DFT results

| Formula | Space group | System | Functional | Remark | Computed E_gap [eV] |
|---|---|---|---|---|---|
| CaBiO2Cl | P21/m | - | PBEsol | - | 3.53 |
| potassium cadmium oxide (K2CdO2) | Pbcn | (010) surface, slab thickness = 6.1 Å | HISS | doubtful: the cells may differ in a second way, such as a distortion that only some of them made, so their differences needn't come from the stated change | 2.07 |
| Li2SrAsH(100) surface | Cmcm | slab thickness = 8.4 Å | LDA | - | 1.41 |
| Mg4Rh2Ag3 | P-3m1 | (10-10) surface, 7.7 Å film | optB86b-vdW | - | 0.00 |